We ran optPBE-vdW on the V_In⁰ defect in famatinite-type In₀.₂₅Ga₀.₇₅P (32-atom supercell) and found that its calculated largest spacing between adjacent energy levels near the Fermi level is 0.897 eV and its calculated ε(lowest unoccupied) − ε(highest occupied) is 0.000 eV.
When the Fe_Ni defect (site 2 of 7) in monoclinic Ge₅Ni₇PtSi₃ in Pm (1 of 14 replaced) is calculated with r²SCAN, the unit-cell parameter a is 5.277 Å, the lattice parameter b is 3.426 Å, the cell parameter along the c axis is 11.65 Å, the average distance from the dopant site to its 10 nearest neighbors is 2.524 Å and the volumetric strain based on volume per atom is -0.167 %.
We ran rev-vdW-DF2 on the Br_N defect in w-AlN (1 of 36 replaced) and found that its calculated largest spacing between adjacent energy levels near the Fermi level is 3.886 eV and its calculated ε(lowest unoccupied) − ε(highest occupied) is 0.021 eV. Experiment gives undoped AlN (2H, P63mc) a band gap of 6.2 eV (direct).
We ran r²SCAN+rVV10 on the (100) surface plane of monoclinic Mg₄NiO₅ in C2/m (8.6 Å thin film) (remark: doubtful) and found that its electron work function is 4.26 eV.
We ran r²SCAN+rVV10 on the Sb_S defect (next to 3 Mo) in trigonal MoSTe₃W in P3m1 (1 of 6 replaced) and found that its substitutional energy is 1.84 eV.
When the (110) surface plane of tetragonal AuBa₂Mg in P4/mmm (11.4 Å thin film) is calculated with SCAN+rVV10 (remark: doubtful: it includes the strain energy of another functional's geometry), the surface energy σ is 0.51 J m⁻².
When the (10-11) surface of Mn3Sn2 in R-3m (4.5 Å film) is calculated with GGA-PBEsol (remark: not the ground state; doubtful), the density of states N(E) averaged over approximately EF ± 0.2 eV is 1.005 states/eV per atom.
When a neutral Zn vacancy in ZnPo in F-43m (32-atom cell, Po-rich) is calculated with HSE (remark: doubtful: it includes the strain energy of another functional's geometry), the formation energy E_f is 1.46 eV.